Computed values

Formula & Space group & Functional & Remark & Formation energy per atom [eV atom⁻¹] & lab value \\
\hline
GaMgNiRu & Pmmm & r²SCAN+rVV10 & - & -0.3 & - \\
Pd₅SiY & P4/mmm & r²SCAN & - & -0.8 & - \\
Ga2SiSe & I-42d & GAM & doubtful: it includes the strain energy of another functional's geometry & -0.2 & - \\
Cu₂HgS₄Si & I4̄2m & r²SCAN+SOC & doubtful: it includes the strain energy of another functional's geometry & -0.5 & - \\
CaFe₂Ir₂Sn₄Sr & C222 & GGA-PBEsol & not the ground state & -0.2 & - \\
Cs2SeI4 & I4/mmm & PET-MAD-S 1.6 (machine-learned potential) & - & -1.2 & - \\
PSiTa & P4/nmm & GGA-PBEsol & - & -0.7 & - \\
Na₂SScSe₃Y & Pm & HSE & - & -1.9 & - \\
FeRuTaZn & F4̄3m & HSE & doubtful & -0.1 & - \\
As₂LaTi & R3̄m & GGA-PBEsol & - & -1.2 & - \\
HgS (mercuric sulfide) & P4₂/mnm & PBEsol+D3 & - & -0.3 & HgS (P3121): formation enthalpy = -58.2 kJ/mol (298 K, red form) \\
Ba₃In₂O₉W & P3̄m1 & LDA & doubtful: it includes the strain energy of another functional's geometry & -2.7 & - \\
Co5Al2In & I4/mmm & r²SCAN & - & -0.1 & - \\
Sr2HfO3F2 & P4/nmm & GGA-PBEsol & - & -3.5 & - \\
N₆TiZn₃Zr₂ & C2/m & r²SCAN & - & -1.0 & - \\
Al₃As₂InSb₂ & R3m & HSE & - & -0.4 & - \\
Ba₃S₂Te & P3̄m1 & PET-OMAD-S+D3(BJ) (machine-learned potential) & - & -2.1 & - \\
β-trilithium nitride & P6₃/mmc & r²SCAN & - & -0.5 & Li3N (P6/mmm): formation enthalpy = -164.56 kJ/mol, or -0.42639 eV/atom (298 K) \\
BiPtSbZr₆ & P6̄ & SevenNet-l3i5 (machine-learned potential) & - & -0.6 & - \\
AgAuCuSbSe₄ & I4̄ & GGA-PBEsol & - & 0.0 & - \\
rhombohedral LaNiO₃ & - & HSE & doubtful: it includes the strain energy of another functional's geometry & -2.2 & - \\
BaSb & C2/m & PET-OMAD-S (machine-learned potential) & - & -1.0 & - \\
C₂SiZr & R3m & SCAN+rVV10 & - & -0.1 & - \\
Ga₄S₃Se₂Te & Cm & GGA-PBEsol & - & -0.6 & - \\